Simulation summary

a dielectric-dependent hybrid + spin-orbit coupling predicts that SrTi0.25Ge0.75O3/AgNbO3 on SrTi0.25Ge0.75O3(001) has a hole barrier from the first layer into the second of -0.980 eV, a theoretical first layer's gap of 4.438 eV and a theoretical second layer's gap of 1.959 eV.

a dielectric-dependent hybrid + spin-orbit coupling predicts that the junction between Sr₀.₅Pb₀.₅Zr₀.₂₅Ti₀.₇₅O₃ and LaAlₓSc₁₋ₓO₃ (x = 0.25) grown on KTaO₃(001) has a hole barrier from the first layer into the second of 0.884 eV, a theoretical first layer's gap of 2.647 eV and a theoretical second layer's gap of 6.283 eV.

HSE06 + spin-orbit coupling gives Ge/AlAs0.25P0.75 on Ge(110) a hole barrier from the first layer into the second of 1.477 eV, a theoretical first layer's gap of 0.716 eV and a theoretical second layer's gap of 1.984 eV.

a dielectric-dependent hybrid + spin-orbit coupling gives PbZrO3/BaZr0.25Hf0.75O3 on PbSnO3(001) a hole barrier from the first layer into the second of 1.202 eV, a theoretical first layer's gap of 3.475 eV and a theoretical second layer's gap of 5.601 eV.

When the interface of GaAs with Ge is measured, the valence band offset is 0.52 eV (Ge's edge is the higher). HSE06 + spin-orbit coupling predicts that the junction between Ge and GaAs grown on Ge(110) has a hole barrier from the first layer into the second of 0.582 eV, a theoretical first layer's gap of 0.716 eV and a theoretical second layer's gap of 1.306 eV.

HSE06 + spin-orbit coupling gives InP/Cd0.875Mg0.125S0.8125Se0.1875 on InP(110) a hole barrier from the first layer into the second of 0.901 eV, a theoretical first layer's gap of 1.384 eV and a theoretical second layer's gap of 2.162 eV.

HSE06 + spin-orbit coupling predicts that the junction between GaN and InₓAl₁₋ₓN (x = 0.0625) grown on Al₀.₄₃₇₅Ga₀.₅₆₂₅N(0001) (remark: this method failed a lab check: barrier for holes) has a hole barrier from the first layer into the second of 0.671 eV.

As measured, the interface of InP with CdS has a valence band offset of 0.77 eV (in size, (100) face, crystalline CdS on InP(100), photoemission). HSE06 + spin-orbit coupling gives the junction between CdS and InP grown on InP(110) a hole barrier from the first layer into the second of -0.910 eV, a theoretical first layer's gap of 2.087 eV and a theoretical second layer's gap of 1.384 eV.